Computed values

1. V<sub>3</sub>Ga<sub>2</sub>N (space group P4<sub>1</sub>32, #213): DFT-r2SCAN electronic density of states near the Fermi level (within about 0.4 eV) 0.580 states/eV per atom
2. Sn<sub>5</sub>S<sub>8</sub>Se<sub>2</sub> (space group C2/m, #12): DFT (LDA) (remark: doubtful: the k-points may have missed a band edge, or a crossing of bands) conduction-band effective mass 0.38 m_0
3. Mg<sub>5</sub>Ni (space group P4/mmm, #123), (110)-oriented surface, 8.8 Å thick layer: DFT-HSE06 electronic density of states near the Fermi level (within about 0.2 eV) 0.431 states/eV per atom
4. pyrite-type lead dioxide, Zn<sub>Pb</sub>, 1 out of 8: DFT-HSE06 (remark: doubtful: the moment doesn't fit the electron count, so bands are partly filled on this k-mesh) theoretical E<sub>gap</sub> (HOMO-LUMO) 0.000 eV, total spin moment m<sub>s</sub> of the cell 2.25 μB, largest atomic spin magnetic moment 0.360 μB